4H-SiC, point defect Ru_i, N↑ − N↓ equivalent to 1 μB at q = -1 and 0 μB at q = -2; HISS (remark: such values missed their lab check); relaxation energy in charge state -1, from the equilibrium geometry of charge state -2 0.56 eV; dimensionless Huang–Rhys coupling constant S for the defect relaxing in charge state -1 from its charge -2 geometry 18; effective phonon energy ħΩ in charge state -1, along the -1/-2 configuration coordinate 27 meV; relaxation energy in charge state -2, from the equilibrium geometry of charge state -1 0.64 eV; dimensionless Huang–Rhys coupling constant S for the defect relaxing in charge state -2 from its charge -1 geometry 16; effective phonon energy ħΩ in charge state -2, along the -1/-2 configuration coordinate 35 meV
SiO2(101) (α-cristobalite, 4.9 single silanols/nm²), band of the antisymmetric Ti-Cl stretch of Cl bonded to Ti (mixed with the bend of OH bonded to Hf and Ti; Hf-O stretch of OH bonded to Hf and Ti; the higher in wavenumber of 2 such; one mode per cell) at the reacting site after the step Hf-O-H* + TiCl4 → Hf-O-TiCl3* + HCl (earlier: HfCl4 binds at O-H and loses Cl as HCl, then H2O replaces the grafted group's Cl with OH, releasing HCl (three times)), simulation cell of 1.6 nm²; rev-vdW-DF2 (remark: not checked against measurements; the product may have lower forms); infrared band strength per cell for out-of-plane polarisation 140 km/mol
gas-phase abstraction W((CH3)3CN)2(N(CH3)2)2 + H → W((CH3)3CN)2(CH3NCH2)(N(CH3)2) + H2; ωB97X-D3(BJ); ΔS‡ (298 K, 1 bar, doublet path, vs. separated reactants) -90.5 J/(mol K); zero-point vibrational energy contribution to the enthalpy of activation from separated reactants along the doublet path -5.6 kJ/mol
α-Al2O3, C_Al–Ga_Al pair, charge 0, spin 1/2, about C1 symmetry, nucleus: O with 1 C at 1.39 Å and 3 Al at 1.97 to 2.18 Å, 1.39 Å from the atom with the most spin; r2SCAN on HSE06 geometries (remark: this charge is never the stable one; in a test radical the isotropic part was over 25% off the all-electron value); ¹⁷O isotropic hyperfine coupling constant -21.6 MHz; anisotropic part b of the ¹⁷O hyperfine interaction (A∥ = a_iso + 2b) -13.7 MHz
CrO2Cl2 + AlI3 → CrO2ClI + AlClI2 (gas-phase ligand exchange); PBE0-D3(BJ)//ωB97X-D3(BJ) (remark: not checked against measurements); ΔrH(298 K) -20.1 kJ/mol
(-111)-oriented monoclinic ZrO2 after surface hydroxylation (4.5 × 10¹⁴ OH/cm² in bridging sites), surface Zr atom (bonded to H and 6 O; 1.2 Å below the adsorbate-free surface's top heavy atom) beside intact adsorbed Si2H6, surface coverage 0.75 nm⁻²; HSE06 ΔSCF on r2SCAN+rVV10 geometries (remark: its lab check passed, but had no case like this; its calibration, in a metal, may not carry over; a bond of the surface opens; less sure for a transition metal in a compound); Zr 3d5/2 binding energy (referenced to the vacuum level of the adsorbate-free surface, calibrated to one measured line) 186.16 eV
amorphous oxide with a metal composition of In:Ga:Zn = 1:3:6, Zn atom (bonded to 5 O at 1.87 to 2.41 Å), sample 8, generated by quenching, no defect introduced; r2SCAN with semicore states (remark: such values missed their lab check; a learned potential made the glass); C_Q(⁶⁷Zn) -32.1 MHz
a-GeSe2, reaction Ge-Se + H2S → Ge-SH + H-Se of one molecule with one Ge-Se bond, at one 2.39 Å bond picked as typical, with the attacked Ge bonded to 4 Se, and the leaving Se to 1 Se and 1 Ge at an angle of 102° to the bond, at the transition state; r2SCAN+rVV10 (remark: a learned potential made the glass; the highest of 3 saddles); Bader effective charge of the Ge being attacked 1.03 e; atoms-in-molecules (AIM) net charge of the leaving selenium -0.29 e; Bader charge of the molecule-derived S -0.16 e; AIM charge on the hydrogen atom being transferred 0.15 e
gas-phase dissociative ionization e⁻ + FeCp(OH) → Fe(OH)⁺ + Cp + 2 e⁻; CCSD(T)//ωB97X-D3(BJ) (remark: not checked against measurements); 0 K thermochemical limit for the reaction 11.47 eV
initially bare β-Si3N4(10-10), then modified (added HF: 6.8 per nm²), recoil ejection of NH3 from the surface, kick along the outward normal to the group NH3 as a whole, which has no covalent bonds to the surface and whose N lies 0.69 Å below the highest atom, 1.32 nm² cell at 0 K, one trajectory after a recoil of 0.4899 eV; r2SCAN molecular dynamics (remark: may be off, as the trajectory didn't conserve energy well); atomic-sphere magnetic moment of the NH3 group at t = 22.3 fs 0.00 μ_B; atomic-sphere magnetic moment of the NH3 group at t = 47.8 fs 0.00 μ_B
a-InGaO (In:Ga = 1:1), O atom (bonded to 1 In and 2 Ga; 3.16 Å from the defect) at interstitial H (charge +1; as a hydroxyl; nearest metals In at 2.4 Å, Ga at 2.4 Å, Ga at 2.5 Å, In at 2.6 Å and In at 3.8 Å); LAK on r2SCAN geometries (remark: such values missed their lab check; a learned potential made the glass); ¹⁷O quadrupole coupling constant (C_Q) 3.57 MHz
hydroxylated hexagonal La2O3(0001), with 10.0 OH per nm², reaction OH* + MeOH → OMe* + H2O (surface group's replacement), 1.20 nm² cell; r2SCAN+rVV10 (remark: not checked against measurements; a higher saddle may lie on the way; the barrier may be largely the molecule's release from another site; the saddle covers only part of the step); surface reaction barrier from the adsorbed reactant, E_act 0.65 eV; relative energy of the transition state (zero = separated reactants) -0.43 eV; reverse barrier from the adsorbed products 0.10 eV; overall activation energy, largest rise from any state to a later one, with desorption included 0.99 eV
wurtzite AlN (P63mc), S_N–V_N pair, charge -1, spin 1/2, about C1 symmetry, nucleus: Al with 2 N at 1.97 to 2.00 Å, 1 S at 2.33 Å and 1 Al at 2.45 Å, 2.81 Å from the atom with the most spin; r2SCAN on HSE06 geometries; ²⁷Al CQ -8.84 MHz; site spin magnetisation (Voronoi-cell integration) 0.185 electrons
the reaction N2H4* → NH2NH* + H* on Ir(211) precovered with 12.8 F per nm², 1.09 nm² cell; rev-vdW-DF2 (remark: this method missed its lab check on clean surfaces' barriers; any barrier to entering the layer is left out); apparent activation barrier, referenced to the gas-phase reactant -1.91 eV
monoclinic HfO2, Ta_Hf–Y_Hf pair, charge -1, spin 1/2, about C1 symmetry, nucleus: Hf with 7 O at 2.04 to 2.24 Å, 3.41 Å from the atom with the most spin; DD-PBE0 on HSE06 geometries; site spin magnetisation (Voronoi-cell integration) 0.009 electrons
ZrO2:Se in the polar Pca21 orthorhombic phase, 3.12% anion-site substitution, zero stress, Zr32O62Se2 supercell, homogeneous switching via Pbcm with O atoms crossing the cation planes; LDA (remark: not checked against measurements); activation barrier for ferroelectric switching 81.8 meV per formula unit; energy of the switched state relative to the initial state, with the dopant sites unchanged 0.2 meV per formula unit; spontaneous polarisation along c, taken as half the switched charge 55.7 μC/cm2
vacant O site near the boundary between HfO2 and GaAs(110), depth 0.0 Å into GaAs from interface 1 (top GaAs(110)/HfO2 interface), bonded to 1 Ga and 1 Hf; HSE06 (remark: one site in one model; one charge is only metastable; this method missed its lab check); +1/0 trap level above the valence band edge of amorphous HfO2 3.36 eV; conduction band minimum of amorphous HfO2 minus the (+1/0) charge transition level 2.19 eV
(Ca, Ti) co-doped layered hexagonal AlN with 16.7% Ca and 16.7% Ti on the cation sites, layers held flat, in-plane cell vectors of the wurtzite phase's (0001) plane scaled by 0% biaxial strain, one special quasi-random Al32Ca8Ti8N48 cell; LDA (remark: not checked against measurements); ΔE relative to the wurtzite film 285.4 meV per formula unit
wurtzite BeO, point defect Sc_Be; r2SCAN (remark: the spin is unsure); local magnetic moment on the Sc atom in charge state -1, within its PAW sphere 1.21 μ_B; local magnetic moment on the Sc atom in charge state -2, within its PAW sphere 0.61 μ_B
the gas-phase dissociative ionization e⁻ + SbH2(NiPr2) → SbH2 + NiPr2⁺ (rearranged) + 2 e⁻; B2GP-PLYP-D3(BJ)//ωB97X-D3(BJ) (remark: not checked against measurements); 0 K thermochemical limit for the reaction 6.59 eV
decomposition of chemisorbed or physisorbed CHCHCCHC to surface-bound CHCHCCC and H on Co/Si-terminated CoSi2(110); harmonic transition-state theory on rev-vdW-DF2 (remark: this method missed its lab check on barriers); log10 of the rate constant of the forward reaction in s⁻¹ at 200 °C 2.9; log10 of the rate constant of the forward reaction in s⁻¹ at 300 °C 4.8; log10 of the rate constant of the forward reaction in s⁻¹ at 400 °C 6.0; log10 of the reverse rate constant in s⁻¹ at 300 °C, per site at unit coverages 8.2
an O dangling bond (backed by one Si) with added H near the interface of amorphous SiO2 on monolayer MoS2, 0.5 Å into the amorphous SiO2 from interface 1; HSE06+D3(BJ) (remark: one site in one model; includes a wider rearrangement of the stack; a lower structure may be missing; this method missed its lab check); binding energy with respect to atomic H (positive = exothermic binding), q = 0 → 0 4.97 eV; E_bind (free H atom reference, >0 = bound), EF = E_VBM of single-layer MoS2 3.72 eV; energy released on binding a free H atom, Fermi level at the middle of the monolayer MoS2 band gap 4.78 eV
silyl-transfer reaction PtCl2(CO)2 + Si2Cl6 → Pt(SiCl3)Cl(CO)2 + SiCl4 in the gas phase; PBE0-D3(BJ)//ωB97X-D3(BJ) (remark: not checked against measurements); enthalpic barrier at 298 K from infinitely separated reactants along the singlet reaction path 179.6 kJ/mol
amorphous oxide with a metal composition of In:Ga:Zn = 2:1:1, O atom (bonded to 1 Ga and 2 Zn; 3.57 Å from the defect) at interstitial H (charge -1; as a hydroxyl; nearest metals Zn at 2.4 Å, Zn at 2.4 Å, Ga at 2.8 Å, In at 2.9 Å and Ga at 3.0 Å); r2SCAN (remark: such values missed their lab check; a learned potential made the glass; it may ionize in a larger cell; metals trap two of the electrons, and in HSE06 such forms are almost never as stable as charge +1); ¹⁷O quadrupole coupling constant (C_Q) 3.95 MHz; EFG asymmetry parameter η 0.83
amorphous SiO2 capped with amorphous Al2O3, O atom (bonded to 1 Si at 1.69 Å and 2 Al at 1.85 to 1.94 Å; 4.7 Å from the defect's centre; 0.8 Å into the amorphous Al2O3 from the interface) at an O vacancy (charge +1; spin moment 1 μB; 2.6 Å into the amorphous Al2O3 from the interface) in a stack; PBEsol ΔSCF on HSE06 geometries (remark: atoms' shifts narrowly missed their lab check; one small model of the interface); O 1s binding-energy shift excluding final-state screening, vs. the same atom with no defect 2.27 eV; O 1s chemical shift due to final-state effects, relative to the same atom in the defect-free system -0.11 eV
ZnTe (F-43m), vacancy of Zn, net spin 0 μB at charge 0 and 1 μB at charge -1; HISS (remark: the spin is unsure; one vibration describes it poorly; such values missed their lab check); effective phonon energy ħΩ in charge state 0, along the 0/-1 configuration coordinate 17 meV; dimensionless Huang–Rhys coupling constant S for the defect relaxing in charge state -1 from its charge 0 geometry 99; effective phonon energy ħΩ in charge state -1, along the 0/-1 configuration coordinate 16 meV; emission linewidth at 0 K for electron capture by the 0 charge state 0.24 eV
rutile GeO2 (P42/mnm), interstitial Co; r2SCAN; shortest Co–O separation, defect charge +3 1.80 angstrom; shortest Co–O separation, defect charge +2 1.81 angstrom; shortest Co–O separation, defect charge +1 1.86 angstrom
Me-amd ligand loss from AlH(Me-amd)* to give AlH* and Me-amd* on RuAl(110) with Al/Ru termination, Me-amd: N,N'-dimethylacetamidinate; harmonic transition-state theory on rev-vdW-DF2 (remark: this method missed its lab check on barriers; only an estimate, as no saddle converged); log10 of the rate constant of the forward reaction in s⁻¹ at 200 °C 0.2; log10 of the rate constant of the forward reaction in s⁻¹ at 300 °C 2.0; log10 of the rate constant of the forward reaction in s⁻¹ at 400 °C 3.3; log10 of the reverse rate constant in s⁻¹ at 300 °C, per site at unit coverages 8.9
reactant complex of the gas-phase abstraction Pt(MeCp)(CH3)3 + O → Pt(cyclo[C(CH2)CHCHCHCH])(CH3)3 + OH, triplet multiplicity; ωB97X-D3(BJ); entropy relative to the separated reactants at 298 K and 1 bar -116.4 J/(mol K); additional inter-reactant Pt–O bond distance 1.98 angstrom; Mayer bond order for the additional inter-reactant Pt-O bond 0.74; net charge of the first reactant fragment from Hirshfeld population analysis 0.35 e; spin density summed over the first reactant's atoms 1.06
SnCl2 + SiF4 → SnClF + SiClF3 (gas-phase ligand exchange); r2SCAN-D4//ωB97X-D3(BJ) (remark: not checked against measurements); enthalpy of the singlet transition state for step 2 of 2 relative to the separated reactants at 298 K 56.4 kJ/mol
gas-phase protolysis Sc(Me-amd)3 + CH3OH → Sc(Me-amd)2(CH3O) + HMe-amd, HMe-amd: N,N'-dimethylacetamidine, Me-amd: N,N'-dimethylacetamidinate; ωB97X-D3(BJ); newly formed Sc–O bond distance in product 1 1.87 angstrom; first-product Mayer bond order for the newly created Sc–O bond 0.87; net atomic charge of Sc in the first product by Hirshfeld partitioning 0.59 e; length of the newly formed H–N bond in the second product 1.00 angstrom; H-N Mayer BO (bond formed, product 2) 0.97
wurtzite GaN, As_N–Sc_Ga pair, charge +2, spin 1, about Cs symmetry, nucleus: N with 4 Ga at 1.91 to 1.97 Å, 3.24 Å from the atom with the most spin, mean of 2 alike; DD-PBE0 on HSE06 geometries; ¹⁴N Fermi contact hyperfine constant 3.04 MHz; dipolar hyperfine coupling T of ¹⁴N (A∥ = A_iso + 2T) 2.48 MHz; e²Qq/h (¹⁴N) -0.46 MHz; site spin magnetisation (Voronoi-cell integration) 0.095 electrons